Calculated properties

PBEsol gives a La_Zn center in indium gallium zinc oxide (R3m, rhombohedral) (ordered structure, +1 charge state) (remark: its small supercell probably lowers the symmetry) a nearest-neighbor La–O distance of 2.20 Å, a La–O stretching force constant for the nearest O atom of 9.1 eV/Å², a distance between La and its 2nd closest neighboring O atom of 2.24 Å, a La–O stretching force constant for the 2nd nearest O atom of 8.2 eV/Å², a La–O distance (3rd to 4th nearest O atoms) of 2.26 Å and a k_stretch(La–O) for the 3rd–4th nearest O of 7.7 eV/Å². LAK gives L12 Al3Lu (Pm-3m) (r2SCAN structure) a ballistic conductance per unit area across the (001) plane of 0.572 ×10¹⁵ S/m², a ballistic conductance per unit area across the (110) plane of 0.566 ×10¹⁵ S/m² and a ballistic conductance per unit area across the (111) plane of 0.541 ×10¹⁵ S/m². transition-state theory on optB88-vdW//r²SCAN+rVV10 predicts that the reaction C4H12NSi* + H2 → C4H13NSi + H* at a full inhibitor layer of bis(dimethylamino)dimethylsilane (bound by SiMe2(NMe2)2 + H* → SiC4H12N* + C2H7N; 0.7 per nm²) on methyl-functionalized amorphous SiO2 (model of SiOCH) with 2.8 Si-CH3/nm² and 1.4 OH/nm² (10 Pa gas pressure, 1.45 nm² cell) (remark: r2SCAN+rVV10 missed its lab check on layers' densities and losses; one patch of a glass that a learned potential made; the slab may have a lower form) has an Arrhenius activation energy for reaction from the adsorbed state (250 °C) of 2.55 eV, a log10(k/s⁻¹) from the adsorbed state at 250 °C of -14.9, a common logarithm of the rate coefficient for the reverse process (per second) at 250 °C of -1.1, an Arrhenius activation energy for desorption of the gaseous product at 250 °C of 0.62 eV, a log10 of the first-order rate constant for desorption of the gaseous product in s⁻¹ at 250 °C of 11.2 and a log10 of the reaction probability per impingement at T = 250 °C of -27.4. rev-vdW-DF2 gives Ir(EtCp)(cod) adsorbed on Ir(111) precovered with 1.2 (EtCp) per nm² (1.61 nm² cell, cod: 1,5-cyclooctadiene) a net QTAIM charge on the adsorbate of 0.00 e, an adsorption-induced work function change of -0.20 eV and an ω_max of the adsorbate (harmonic) of 3146 cm-1. ωB97M-V/SMD//B3LYP-D4 gives the first transition state in the aqueous cleavage of the Si-O bond of Si(OH)F2-OH by HF (3 further explicit waters, etchant at 1 mol/L, associative path; at this point: Si-F forms and H transfer) a WBI of the Si–O bond to the leaving group of 0.80, an IAO partial charge of the central Si of 2.02 e, a partial charge on the leaving oxygen from intrinsic atomic orbital analysis of -0.93 e and a Wiberg index for the partially formed Si-F bond of 0.19. r²SCAN+rVV10 predicts that an inhibitor layer of (dimethylamino)trimethylsilane (bound by SiMe3(NMe2) → SiC5H14N* + ½ H2) on bare Cu(111) (1.48 nm² cell, 0.7 molecules per nm²) (remark: this layer may not form) has an average C-Cu bond length to the surface of 2.21 Å, an average N-Cu bond length to the surface of 2.15 Å, a mean Bader charge of the largest adsorbed fragment of a molecule of -0.23 e and a change in surface dipole moment per simulation cell from the uninhibited surface (positive when its positive end faces outward) of 0.79 e Å. r²SCAN + Boltzmann transport with electron-phonon scattering predicts that Heusler AlScNi2 (remark: this method missed its lab check) has a resistivity due to electron-phonon scattering at 295 K of 13.6 uOhm cm and a phonon-limited electron mean free path at 295 K, calculated as ρλ divided by the phonon-limited resistivity of 6.61 nm. rev-vdW-DF2 predicts that SiMe3(NMe2) adsorbed on bare NiSi(010), in the setting Pnma, whose b is the shortest axis (not dissociated, surface concentration 0.89E14 cm-2) (remark: not checked against measurements; may include a relaxation of the slab itself; the thin slab distorts; the surface is metastable, as it has a lower form) has an adsorbate binding energy E_b (more negative = stronger binding) of -1.32 eV. scalar-relativistic r²SCAN predicts that an isolated pair of neutral Pd and Cs atoms (lowest electronic state found, spin-unrestricted) has a spin-squared expectation value ⟨S²⟩ at 0.8 Å of 3.76, a spin-squared expectation value ⟨S²⟩ at 0.9 Å of 0.76, a spin-squared expectation value ⟨S²⟩ at 1 Å of 0.76, a spin-squared expectation value ⟨S²⟩ at 1.1 Å of 0.75, a spin-squared expectation value ⟨S²⟩ at 1.2 Å of 0.75 and a spin-squared expectation value ⟨S²⟩ at 1.3 Å of 0.75. r²SCAN gives an In atom (with a share of the trapped electrons; neighbours O at 2.12, 2.17, 2.26 and 2.37 Å; nearest metal In at 2.77 Å; 2.68 Å from the defect) at interstitial H (charge -1; as a hydroxyl; nearest metals Ga at 2.3 Å, Ga at 2.5 Å, In at 2.7 Å, Ga at 2.9 Å and In at 3.1 Å) in amorphous In-Ga mixed oxide with a molar In-to-Ga ratio of 1:2 (remark: not checked against measurements; a learned potential made the glass; metals trap two of the electrons, and in HSE06 such forms are almost never as stable as charge +1; without the cell's charged background, about 0.2 eV higher per unit of positive charge; with the core hole its sign may differ) an initial-state In 1s binding energy relative to the average for indium in the defect-free film of 0.39 eV and an initial-state ΔBE(In 1s) vs. the same atom without the defect of 0.45 eV. HSE06-D3//r²SCAN+rVV10 gives Ti(OMe)4 adsorbed on amorphous Al2O3 with 7.2 OH per nm² (not dissociated, surface concentration 0.90E14 cm-2) (remark: not checked against measurements; one small patch, and a learned potential made the glass; counts from the monomer, though the vapour can be largely dimers; the surface is metastable, as it has a lower form) an adsorbate binding energy E_b (more negative = stronger binding) of -1.96 eV. LAK + Boltzmann transport with a constant mean free path gives ZrCo3B2 (R-3m) (r2SCAN structure) (remark: the same calculation in r2SCAN missed its lab check; so anisotropic that a polycrystal's value can lie far from the mean) an apparent carrier conc. n_Hall at 295 K (from magnitude of avg. R_H) of 4.41 ×10²² cm⁻³ and a Hall mobility μ_H at 295 K per nanometer of mean free path of 0.815 cm²/(V s).